| Crystal | Case | Theory | Remark | Result |
|---|---|---|---|---|
| aqueous cleavage of the Si-O bond of Si(OH)2-O in the ring Si(OH)2O(SiH2O) (a cluster model of strained SiO2) by HO2⁻ (keeping its O-O bond) | microsolvated by 3 extra waters, 1 mol/L etchant, associative route | ωB97M-V/SMD//B3LYP-D4 | this method missed its lab check | electronic energy of the reactant complex relative to the isolated reactants -95.2 kJ mol⁻¹; electronic energy of the Si–O bond-forming first transition state with respect to the separated reactants -52.9 kJ mol⁻¹; electronic energy of the intermediate (IM, adduct) relative to the separated-reactant asymptote -123.7 kJ mol⁻¹; electronic energy of TS2 (Si-O bond cleavage) relative to the separated reactants -108.4 kJ mol⁻¹; electronic energy of the product complex relative to the isolated reactants -156.5 kJ mol⁻¹ |
| Ge–Ge bond scission by HF2⁻ in water for the germanium model cluster Ge(OH)F2–GeH3 | microsolvated by 3 extra waters, 1 mol/L etchant, associative route | ωB97M-V/SMD//B3LYP-D4 | this method missed its lab check | electronic energy of the reactant complex relative to the isolated reactants -41.1 kJ mol⁻¹; electronic energy of adduct IM1 with respect to the separated reactants -66.4 kJ mol⁻¹; electronic energy of the second transition state relative to the separated reactants (Ge-F forms and 3 H transfers) -26.8 kJ/mol; ΔE_elec of INT2 (adduct) vs. separated reactants -68.5 kJ mol⁻¹; electronic energy of the third transition state relative to the separated reactants (Ge-Ge breaks and H transfer) 62.8 kJ/mol; ΔE_elec of I3 relative to the reactant asymptote, bond broken and new group on the central atom 50.6 kJ mol⁻¹ |
| aqueous cleavage of the Si-N bond of Si(OSi(OH)3)(OH)2-NHSiH3 (a cluster model of nitride with silica on it) by HF2⁻ with NH4⁺ | explicit solvation by 3 extra waters, 1 molar etchant in preassociated form, associative channel | ωB97M-V/SMD//B3LYP-D4 | this method missed its lab check | electronic energy of the reactant complex relative to the isolated reactants -67.2 kJ mol⁻¹; electronic energy of the Si–F bond-forming first transition state with respect to the separated reactants -47.9 kJ mol⁻¹; electronic energy of the intermediate (IM, adduct) relative to the separated-reactant asymptote -100.7 kJ mol⁻¹; electronic energy of TS2 (Si-N bond cleavage) relative to the separated reactants -89.8 kJ mol⁻¹; electronic energy of the product complex relative to the isolated reactants -109.4 kJ mol⁻¹ |
| aqueous-phase hydrolysis of the In-O linkage by water in the InCl2(H2O)-OIn(OH)2(H2O) cluster representing In2O3 | +3 explicit H2O, pure H2O, hydrolysis | ωB97M-V/SMD//B3LYP-D4 | this method missed its lab check; includes the metal's uptake of water; the metal may hold too few waters; forms with a further bridge, which can be much lower, were left out | electronic energy of the reactant complex relative to the isolated reactants -116.3 kJ mol⁻¹; electronic energy of the In–O bond-breaking TS with respect to the isolated reactants -69.2 kJ mol⁻¹; electronic energy of the product complex relative to the isolated reactants -79.7 kJ mol⁻¹ |
| aqueous cleavage of the Si-H bond of Si-H on the dimer of a nine-atom cage cut from Si(100) and capped with H (a cluster model of silicon) by HF2⁻ with NH4⁺ | explicit solvation by 3 extra waters, 1 molar etchant in preassociated form, associative channel | ωB97M-V/SMD//B3LYP-D4 | this method missed its lab check | electronic energy of the reactant complex relative to the isolated reactants -28.2 kJ mol⁻¹; electronic energy of the intermediate (IM, adduct) relative to the separated-reactant asymptote 9.0 kJ mol⁻¹; relative electronic energy of TS2 (Si–H scission with H transfer, separated reactants = 0) 71.0 kJ mol⁻¹; electronic energy of the product complex relative to the isolated reactants -42.4 kJ mol⁻¹ |
| the aqueous cleavage of the Zr-O bond of Zr(OH)F2-OZr(OH)3 (a cluster model of ZrO2) by OH⁻ | 3 further explicit waters, etchant at 1 mol/L, hydrolysis | ωB97M-V/SMD//B3LYP-D4 | this method missed its lab check; includes the metal's uptake of water; the metal may hold too few waters; forms with a further bridge, which can be much lower, were left out | electronic energy of the reactant complex relative to the isolated reactants -220.2 kJ mol⁻¹; electronic energy of the Zr–O bond-breaking TS with respect to the isolated reactants -168.5 kJ mol⁻¹; electronic energy of the product complex relative to the isolated reactants -174.9 kJ mol⁻¹ |
| aqueous-phase Hf–O bond scission by HF + H3O⁺ in the HfO2 model cluster HfF3-OHf(OH)3 | 3 additional explicit water molecules, 1 M preassociated etchant, incoming ligand binds to the metal first | ωB97M-V/SMD//B3LYP-D4 | this method missed its lab check; a structure keeps a stray imaginary mode; includes the metal's uptake of water; the metal may hold too few waters; forms with a further bridge, which can be much lower, were left out | electronic energy of the reactant complex relative to the isolated reactants -246.5 kJ mol⁻¹ |
| the aqueous cleavage of the Si-O bond of Si(OSiH3)(OH)2-OSiH3 (a cluster model of SiO2) by F⁻ | no further explicit waters, etchant at 1 mol/L, associative path | ωB97M-V/SMD//B3LYP-D4 | this method missed its lab check; with so few waters the separated reactants lie too high, so the etchant seems too reactive | electronic energy of the reactant complex relative to the isolated reactants -60.9 kJ mol⁻¹; electronic energy of the Si–F bond-forming first transition state with respect to the separated reactants -66.8 kJ mol⁻¹; electronic energy of the intermediate (IM, adduct) relative to the separated-reactant asymptote -95.6 kJ mol⁻¹; electronic energy of TS2 (Si-O bond cleavage) relative to the separated reactants -47.7 kJ mol⁻¹; electronic energy of the product complex relative to the isolated reactants -63.4 kJ mol⁻¹ |